Calculated properties

Crystal & Method & Remark & E$_{a}$ from the adsorbed reactant [eV] \\
\hline
dissociation of adsorbed cyclo[C(CHCH$_{2}$)CHCHCHCH] into cyclo[C(CHCH)CHCHCHCH]* and H* on Ru(0001) & optB88-vdW//rev-vdW-DF2 & the same calculation in rev-vdW-DF2 missed its lab check & 0.49 \\